Simulation summary

Calculations on La2Ni3AgGa4 [P-4m2] with DFT-r2SCAN yield a reflectance (450 nm) of 49 %, a reflectance (550 nm) of 55 %, a reflectance (633 nm) of 60 % and a reflectance (650 nm) of 61 %.